First-principles data

crystal  symmetry  theory  calculated smallest direct gap [eV]
YAcPtS3  Cmcm  HSE06  1.42
K2AgVS4  Fddd  HSE06  2.40
Na2ZnGeO4  Pc  HSE06  4.62
Li2PdS2  C2/m  HSE06  2.33